InGaTe2 (space group I222, #23) by r²SCAN (remark: doubtful: it includes the strain energy of another functional's geometry) => energy of mixing ΔE_mix (reference states: InTe and GaTe, both in space group I4/mcm) 6.706 meV per atom
InGa3Te4 (space group I-42m, #121) by GGA-PBEsol (remark: doubtful: the cell and its end members may not have kept one structure) => energy of mixing ΔE_mix (reference states: InTe and GaTe, both in space group I4/mcm) 28.38 meV per atom